{"compound": "BiTe2", "space_group": "C2/m", "method": "PBEsol", "electronic DOS in a window of about ±0.2 eV centered on the Fermi energy [states/eV per atom]": 0.440}